Simulation summary

r2SCAN meta-GGA predicts that the (100) surface of C15 LaPt2 in Fd-3m (ending in half a plane of La over 2 Pt) has an isotropic part of the surface stress tensor (positive for tension) of 1.4 N/m.

r2SCAN meta-GGA predicts that the (001) surface of La6Sn3O2 in I4/mmm (ending in La over Sn) has an isotropic part of the surface stress tensor (positive for tension) of 0.5 N/m.

r2SCAN meta-GGA gives the (10-11) surface of RhPb in P6/mmm (ending in half a plane of Rh over Pb) an isotropic part of the surface stress tensor (positive for tension) of 0.9 N/m.

r2SCAN meta-GGA gives the (101) surface plane of Cu2 Ge2 Sm1 in I4/mmm, tetragonal (terminated by a half layer of Sm over Cu) an isotropic part of the surface stress tensor (positive for tension) of 0.8 N/m.

r2SCAN meta-GGA gives the (10-1) surface plane of Al2 B2 Fe3 in P2/m, monoclinic (terminated by Al over Fe) an isotropic part of the surface stress tensor (positive for tension) of 2.3 N/m.

r2SCAN meta-GGA gives the (110) surface plane of Cr3 In2 O8 in C2/m, monoclinic (terminated by O over O and In) an isotropic part of the surface stress tensor (positive for tension) of 1.4 N/m.

r2SCAN meta-GGA gives the (101) surface plane of Eu1 Pd2 Sb2 in P4/nmm, tetragonal (terminated by a half layer of Eu over PdSb) an isotropic part of the surface stress tensor (positive for tension) of 0.8 N/m.

r2SCAN meta-GGA predicts that the (001) surface plane of S4 Sc5 Si1 in I4/m, tetragonal (terminated by S4 Sc5 Si1 over S4 Sc5 Si1) has an isotropic part of the surface stress tensor (positive for tension) of 1.7 N/m.

r2SCAN meta-GGA predicts that the (100) surface plane of tungsten digermanide (WGe2) in Pnma, orthorhombic (terminated by Ge over Ge and 2 W) has an isotropic part of the surface stress tensor (positive for tension) of 2.4 N/m.

r2SCAN meta-GGA gives the (101) surface plane of Eu1 Ge2 Ru2 in I4/mmm, tetragonal (terminated by a half layer of Eu over Ru) an isotropic part of the surface stress tensor (positive for tension) of 0.9 N/m.

r2SCAN+rVV10 predicts that the (10-14) surface of TlSbTe2 in R-3m (ending in Te over TlSb) has an isotropic part of the surface stress tensor (positive for tension) of -0.1 N/m.

r2SCAN meta-GGA predicts that the (31-2) surface plane of Pt1 S8 Ti4 in C2/m, monoclinic (terminated by a half layer of Pt over 2 S) has an isotropic part of the surface stress tensor (positive for tension) of 0.2 N/m.

r2SCAN meta-GGA gives the (010) surface of Sc3IrAg2 in Cmmm (ending in Sc2IrAg over Sc2Ag2) an isotropic part of the surface stress tensor (positive for tension) of 1.9 N/m.

r2SCAN+rVV10 gives the (110) surface plane of La3 Te4 in I-43d, cubic (terminated by a half layer of Te over La) an isotropic part of the surface stress tensor (positive for tension) of 0.9 N/m.

r2SCAN+rVV10 gives the (112) surface plane of silver tetrachloroaurate (AgAuCl4) in C2/c, monoclinic (terminated by Cl over Cl) an isotropic part of the surface stress tensor (positive for tension) of 0.3 N/m.

r2SCAN meta-GGA gives the (10-11) surface of Zr3C2N in P-3m1 (ending in half a plane of N over Zr) an isotropic part of the surface stress tensor (positive for tension) of -0.2 N/m.

r2SCAN meta-GGA gives the (0001) surface plane of Li2 Pd1 in P6/mmm, hexagonal (terminated by a half layer of Li over Pd) an isotropic part of the surface stress tensor (positive for tension) of 1.1 N/m.

r2SCAN meta-GGA predicts that the (001) surface plane of In5 Ir1 Y1 in P4/mmm, tetragonal (terminated by a half layer of Ir over 2 In) has an isotropic part of the surface stress tensor (positive for tension) of -1.1 N/m.

r2SCAN meta-GGA gives the (11-20) surface plane of Na1 O6 Sr3 Ta1 in R-3c, rhombohedral (terminated by 2 Sr over 2 O) an isotropic part of the surface stress tensor (positive for tension) of 0.6 N/m.

r2SCAN+rVV10 predicts that the (110) surface of Hg2CdS3 in Cmc21 (ending in HgCdS2 over Hg2S2) has an isotropic part of the surface stress tensor (positive for tension) of 0.2 N/m.

r2SCAN meta-GGA gives the (100) surface plane of Na1 O12 P3 V3 in Ima2, orthorhombic (terminated by a half layer of O over a half layer of NaPO2, a half layer of O and VO2) an isotropic part of the surface stress tensor (positive for tension) of 0.6 N/m.

r2SCAN meta-GGA gives the (10-12) surface plane of Ge2 La1 Mg1 Pd2 in P-3m1, trigonal (terminated by Ge over LaMgPd2) an isotropic part of the surface stress tensor (positive for tension) of 1.4 N/m.

r2SCAN meta-GGA predicts that the (112) surface of LaPt2B2C in I4/mmm (ending in B over LaPt2C) has an isotropic part of the surface stress tensor (positive for tension) of 2.4 N/m.

r2SCAN+rVV10 predicts that the (10-11) surface of Ca3As2 in P-3m1 (ending in Ca over As) has an isotropic part of the surface stress tensor (positive for tension) of 1.1 N/m.